DFT results

Ir3Pt2Al5 (space group P4/mmm), +2% biaxial strain parallel to (001), zero out-of-plane strain by HSE -> calculated band gap 0.0 eV